DFT results

## Li2BiSbSe4 in C2
r2SCAN+rVV10 results
crystallographic density D_x: 5.74 g/cm³
decomposition energy (negative if stable): 11 meV/atom
crystal binding energy relative to isolated atoms: 3.18 eV atom⁻¹

## BiAsSe2S in R3m
rev-vdW-DF2 results
crystallographic density D_x: 6.30 g/cm³
decomposition energy (negative if stable): 32 meV/atom